Calculated properties

We ran r2SCAN ΔSCF on r2SCAN+rVV10 geometries on an N atom (in C2H7Cl2HfN2; bonded to N, 2 C and Hf) of the adsorbed product of the step O-HfCl3* + Me2NNH2 → O-HfCl2(NHNMe2)* + HCl (earlier: HfCl4 binds at O-H and loses Cl as HCl) on α-cristobalite SiO2(101) with 4.9 single silanols per nm² (coverage 0.61 per nm²) (remark: not checked against measurements; the product may have lower forms) and found that its core-level N 1s binding-energy shift (relative to N bonded to N and 2 C in gaseous Me2NNH2) is 0.44 eV, its initial-state part of the N 1s shift (relative to N bonded to N and 2 C in gaseous Me2NNH2) is 1.72 eV and its final-state (screening) part of the N 1s shift (relative to N bonded to N and 2 C in gaseous Me2NNH2) is -1.28 eV.
We ran HSE06 ΔSCF on r2SCAN+rVV10 geometries on an N atom (in C2H8NOTi; bonded to H, 2 C and Ti; donating an H bond to O) of the adsorbed product of the step (O)2Ti(NMe2)2* + H2O → (O)2Ti(NMe2)(OH)* + HNMe2 (earlier: Ti(NMe2)4 binds at O-H and loses NMe2 as HNMe2, then the grafted group loses NMe2 as HNMe2 to another O-H) on OH-terminated anatase TiO₂(001) (4.7 terminal OH nm⁻²) (areal coverage of 0.78 per square nanometer) (remark: not checked against measurements; the real surface's full reconstruction is left out; one NMe2 had taken a further hydrogen beforehand, which the equation doesn't show; the product may have lower forms) and found that its N 1s core-level shift (CLS) referenced to N bonded to 2 C and Ti in a free Ti(NMe2)4 molecule is 3.32 eV.
We ran r2SCAN ΔSCF on a Cu interstitial defect next to N on the O site in monoclinic HfO₂ (space group #14) (charge 0, on the O site with 4 Hf at 2.14 to 2.25 Å, atom: N with 1 Cu at 1.92 Å and 4 Hf at 2.16 to 2.27 Å, part of the defect) (remark: such values missed their lab check) and found that its N 1s core-level binding energy shift relative to substitutional N on the O site in charge state -1 is 0.86 eV, its initial-state contribution to the N 1s core-level shift relative to substitutional N on the O site in charge state -1 is 0.91 eV and its final-state screening term in ΔEB(N 1s) relative to N_O(q = -1) is -0.05 eV.
When an N atom (bonded to 5 Ti at 2.10 to 2.18 Å and 1 Hf at 2.17 Å; 3.0 Å from the defect's centre; in the electrode's outer plane) at an N vacancy (in the electrode's outer plane) in a stack of m-phase HfO₂(010) film between TiN(001) contacts is calculated with PBEsol ΔSCF on r2SCAN geometries (remark: atoms' shifts narrowly missed their lab check; one small model of the interface; the stack has a lower, rebuilt form), the change in the same atom's N 1s binding energy on introducing the defect is 0.20 eV, the ΔEB^initial(N 1s) vs. the same atom without the defect is 0.15 eV and the final-state term of ΔEB(N 1s) relative to the same atom in the defect-free model is 0.05 eV.
We ran r2SCAN ΔSCF on a N vacancy next to Zn on the Al site in 2H-AlN (charge +2, atom: N with 3 Al at 1.85 to 1.88 Å and 1 Zn at 1.93 Å, 1.9 Å from the defect) (remark: such values missed their lab check) and found that its N 1s binding energy shift with respect to the pristine bulk is 0.47 eV, its initial-state N 1s binding-energy shift with respect to the pristine crystal is 0.66 eV and its final-state relaxation contribution to the N 1s BE shift from the perfect-lattice value is -0.19 eV.
When an N atom (in C2H6N; bonded to 2 C, and to 3 Ta of the surface) of reacted SiMe2(NMe2)2 (split into C4H12NSi (on Ta) and C2H6N (on Ta)) on bare θ-TaN(0001), ending in Ta (areal coverage of 1.12 per square nanometer) is calculated with r2SCAN ΔSCF on r2SCAN+rVV10 geometries (remark: not checked against measurements; the surface is metastable, as it has a lower form; other products may be lower), the work-function-corrected N 1s BE shift (adsorbate-free surface Φ added) relative to N bonded to 2 C and Si in gas-phase Me2Si(NMe2)2 is 0.86 eV, the initial-state part of the N 1s shift (relative to N bonded to 2 C and Si in gaseous SiMe2(NMe2)2, after adding the adsorbate-free surface's work function) is 3.89 eV and the final-state (screening) part of the N 1s shift (relative to N bonded to 2 C and Si in gaseous SiMe2(NMe2)2, after adding the adsorbate-free surface's work function) is -3.03 eV.
When an N atom (in C4H10N; bonded to 2 C, and to Si of the surface) of reacted Ta(NtBu)(NEt2)3 (split into C12H29N3Ta (on Si) and C4H10N (on Si)) on bare Si(100), with buckled dimers (p(2×2)) (coverage 0.42 per nm²) is calculated with HSE06 ΔSCF on r2SCAN+rVV10 geometries (remark: not checked against measurements; other products may be lower), the core-level N 1s binding-energy shift relative to N bonded to 2 C and Ta in gaseous Ta(NtBu)(NEt2)3 is -0.18 eV.
When an N atom (bonded to 4 Ga at 1.91 to 1.97 Å; 2.6 Å from the defect's centre; 1.6 Å into the GaN from the interface at the Ga face (0001) of GaN) at an N vacancy with added F (charge 0; 2.2 Å into the GaN from the interface at the Ga face (0001) of GaN) in a stack of Al₀.₂₅Ga₀.₇₅N/GaN(0001) with the Al₀.₂₅Ga₀.₇₅N coherently strained to the substrate is calculated with PBEsol ΔSCF on HSE06 geometries (remark: atoms' shifts narrowly missed their lab check; one small model of the interface; the alloy is an ordered stand-in), the change in the same atom's N 1s binding energy on introducing the defect is 0.00 eV, the ΔEB^initial(N 1s) vs. the same atom without the defect is -0.04 eV and the final-state term of ΔEB(N 1s) relative to the same atom in the defect-free model is 0.04 eV.
We ran r2SCAN ΔSCF on HSE06 geometries on an N atom (bonded to 1 Si at 1.76 Å and 3 Ga at 1.92 to 2.02 Å; 2.0 Å from the defect's centre; 0.9 Å into the GaN from the interface) at a Ga dangling bond (backed by three N) (charge 0; spin moment 1 μB; 0.6 Å into the GaN from the interface) in a stack of SiO₂ on (1-100)-oriented GaN (remark: atoms' shifts narrowly missed their lab check; one small model of the interface; the mean of any spin-split line) and found that its shift in the nitrogen 1s core-electron binding energy from its mean inside the pristine GaN is -0.07 eV.
We ran PBEsol ΔSCF on r2SCAN geometries on N on Se's site next to interstitial H in zinc-blende ZnSe (space group F-43m) (charge 0, atom: N with 1 H at 1.03 Å and 3 Zn at 1.98 to 1.99 Å, part of the defect) (remark: such values missed their lab check) and found that its N 1s core-level binding energy shift relative to substitutional N on the Se site in charge state -1 is 0.94 eV.
When N on the As site next to Mg on the Ga site in cubic GaAs (charge -1, atom: N with 3 Ga at 2.02 Å and 1 Mg at 2.12 Å, part of the defect) is calculated with r2SCAN ΔSCF (remark: such values missed their lab check; one k-point can split like atoms by about 0.3 eV), the N 1s core-level binding energy shift relative to substitutional N on the As site in charge state 0 is -0.65 eV, the initial-state contribution to the N 1s core-level shift relative to substitutional N on the As site in charge state 0 is -0.84 eV and the final-state screening term in ΔEB(N 1s) relative to N_As(q = 0) is 0.19 eV.
When an N atom (in C6H17HfN2O; bonded to 2 C and Hf; accepting an H bond from O; one of 2 alike) of the adsorbed product of the step O-Hf(NEtMe)3* + H2O → O-Hf(NEtMe)2(OH)* + HNEtMe (earlier: Hf(NEtMe)4 binds at O-H and loses NEtMe as HNEtMe) on hydroxylated hexagonal La2O3(0001), with 10.0 OH per nm² (coverage 0.83 per nm²) is calculated with HSE06 ΔSCF on r2SCAN+rVV10 geometries (remark: not checked against measurements; one of several forms of this termination; the surface is metastable, as it has a lower form; the product may have lower forms; a little less sure, as it converged slowly), the N 1s binding energy shift vs. N bound to 2 C and Hf in gaseous TEMAH is -1.82 eV.
We ran HSE06 ΔSCF on r2SCAN+rVV10 geometries on an N atom (bonded to N) of intact adsorbed N2O on hydroxylated m-ZrO₂(-111) slab with 4.5 bridge-bonded OH per nm² of surface (areal coverage of 0.75 per square nanometer) (remark: not checked against measurements; less sure, as electrons probably drifted into a level that the hole pulls down) and found that its BE(N 1s) − BE(N 1s, N bonded to N in N₂O gas) is -1.40 eV.
When an N atom (bonded to 1 H at 1.03 Å and 2 Si at 1.72 to 1.75 Å; 2.5 Å from the defect's centre; 2.6 Å into the amorphous Si3N4 from the interface at the metal face (0001) of Al0.25Ga0.75N) at an N dangling bond (backed by two Si and one Ga) (charge 0; spin moment 1 μB; 1.1 Å into the amorphous Si3N4 from the interface at the metal face (0001) of Al0.25Ga0.75N) in a stack of Si₃N₄/Al₀.₂₅Ga₀.₇₅N stack with interfaces on the polar Al₀.₂₅Ga₀.₇₅N faces is calculated with HSE06 ΔSCF (remark: atoms' shifts narrowly missed their lab check; one small model of the interface; the mean of any spin-split line), the change in the same atom's N 1s binding energy on introducing the defect is -0.15 eV.
We ran r2SCAN ΔSCF on HSE06 geometries on an N atom (bonded to 1 H at 1.01 Å and 2 Si at 1.67 to 1.72 Å; 5.7 Å from the defect's centre; 1.5 Å into the amorphous Si3N4 from the interface) at an N vacancy (charge 0; spin moment 1 μB; 1.2 Å into the amorphous Si3N4 from the interface) in a stack of Si3N4 on Si(111) (remark: atoms' shifts narrowly missed their lab check; one small model of the interface; the mean of any spin-split line) and found that its change in the same atom's N 1s binding energy on introducing the defect is -0.05 eV.
We ran HSE06 ΔSCF on r2SCAN+rVV10 geometries on an N atom (in C4H12N2Sb; bonded to 2 C and Sb; one of 2 alike) of the adsorbed product of the step N-H* + Sb(NMe2)3 → N-Sb(NMe2)2* + HNMe2 on β-Si₃N₄(0001) termination carrying 6.0 NH₂ + 6.0 NH per nm² (areal coverage of 0.67 per square nanometer) (remark: not checked against measurements; the product may have lower forms; less sure, as electrons probably drifted into a level that the hole pulls down) and found that its core-level N 1s binding-energy shift (relative to N bonded to 2 C and Sb in gaseous Sb(NMe2)3) is -1.11 eV.
We ran HSE06 ΔSCF on r2SCAN+rVV10 geometries on an N atom (bonded to 2 C and Zr, and to Al of the surface) of intact adsorbed ZrCp(NMe2)3 on amorphous Al2O3 with 7.2 OH per nm² (coverage 0.45 per nm²) (remark: not checked against measurements; one small patch, and a learned potential made the glass; the surface is metastable, as it has a lower form; at best metastable, as a reacted form is lower; a bond of the surface opens) and found that its N 1s BE shift relative to the average over 3 N atoms with 2 C and one Zr neighbor in free ZrCp(NMe2)3 molecules is 0.87 eV.
When an N atom (bonded to 2 C and Zr; one of 2 alike) of intact adsorbed Zr(NMe2)4 on p(2×2) asymmetric-dimer reconstruction of clean Ge(100) (areal coverage of 0.78 per square nanometer) is calculated with HSE06 ΔSCF on r2SCAN+rVV10 geometries (remark: not checked against measurements), the N 1s core-electron binding energy shift (ΔCEBE) from N attached to 2 C and one Zr in gaseous Zr(N(CH3)2)4 is 0.06 eV.
We ran r2SCAN ΔSCF on P on the N site next to Be on the Ga site in α-GaN (charge +1, atom: N with 1 Be at 1.73 Å, 1 P at 1.89 Å and 2 Ga at 2.04 to 2.05 Å, 1.7 Å from the defect) (remark: such values missed their lab check) and found that its N 1s binding energy shift with respect to the pristine bulk is 1.04 eV, its initial-state N 1s binding-energy shift with respect to the pristine crystal is 1.26 eV and its final-state relaxation contribution to the N 1s BE shift from the perfect-lattice value is -0.22 eV.
When an N atom (bonded to 3 Si at 1.71 to 1.76 Å; 6.6 Å from the defect's centre; 2.9 Å into the amorphous Si3N4 from the interface) at interstitial O (charge -2; 0.8 Å into the amorphous SiO2 from the interface) in a stack of layer of SiO₂ on top of Si₃N₄ is calculated with PBEsol ΔSCF on HSE06 geometries (remark: atoms' shifts narrowly missed their lab check; one small model of the interface; atoms move off their sites; not converged with the cell's size), the change in the same atom's N 1s binding energy on introducing the defect is -0.68 eV and the ΔEB^initial(N 1s) vs. the same atom without the defect is -0.71 eV.
When an N atom (in C4H12N2Sn; bonded to 2 C and Sn; one of 2 alike) of the adsorbed product of the step O-H* + O-Sn(NMe2)3* → (O)2Sn(NMe2)2* + HNMe2 (earlier: Sn(NMe2)4 binds at O-H and loses NMe2 as HNMe2) on InGaZnO₄ (amorphous, 6.9 surface OH per nm²) (areal coverage of 0.86 per square nanometer) is calculated with HSE06 ΔSCF on r2SCAN+rVV10 geometries (remark: not checked against measurements; one small patch, and a learned potential made the glass; the surface is metastable, as it has a lower form; the product may have lower forms), the N 1s core-level shift relative to N bonded to 2 C and Sn in gas-phase Sn(NMe2)4 is -0.98 eV.
We ran r2SCAN ΔSCF on r2SCAN+rVV10 geometries on an N atom (bonded to H and 2 C, and to Rh of the surface) of intact adsorbed HNEtMe on bare Rh(111) (coverage 1.01 per nm²) (remark: not checked against measurements) and found that its core-level N 1s binding-energy shift (relative to N bonded to H and 2 C in gaseous HNEtMe, after adding the adsorbate-free surface's work function) is 0.23 eV, its initial-state part of the N 1s shift (relative to N bonded to H and 2 C in gaseous HNEtMe, after adding the adsorbate-free surface's work function) is 3.28 eV and its final-state (screening) part of the N 1s shift (relative to N bonded to H and 2 C in gaseous HNEtMe, after adding the adsorbate-free surface's work function) is -3.05 eV.
We ran RPBE ΔSCF on r2SCAN+rVV10 geometries on an N atom (bonded to 2 H and C, and to Si of the surface) of intact adsorbed tBuNH2 on bare NiSi(010), in the setting Pnma, whose b is the shortest axis (coverage 0.89 per nm²) (remark: not checked against measurements; the thin slab distorts; the surface is metastable, as it has a lower form) and found that its core-level N 1s binding-energy shift (relative to N bonded to 2 H and C in gaseous tBuNH2, after adding the adsorbate-free surface's work function) is 0.64 eV.
We ran PBEsol ΔSCF on HSE06 geometries on an N atom (bonded to 1 Al at 1.89 Å and 3 Ga at 1.95 to 1.97 Å; 3.9 Å from the defect's centre; 6.1 Å into the Al0.25Ga0.75N from the interface at the N face (000-1) of Al0.25Ga0.75N) at interstitial H (charge -1; 4.8 Å into the Al0.25Ga0.75N from the interface at the N face (000-1) of Al0.25Ga0.75N) in a stack of Al₂O₃ on (0001)-oriented Al₀.₂₅Ga₀.₇₅N (remark: atoms' shifts narrowly missed their lab check; one small model of the interface; the glass has partly ordered) and found that its change in the same atom's N 1s binding energy on introducing the defect is -0.29 eV, its ΔEB^initial(N 1s) vs. the same atom without the defect is -0.28 eV and its final-state term of ΔEB(N 1s) relative to the same atom in the defect-free model is -0.01 eV.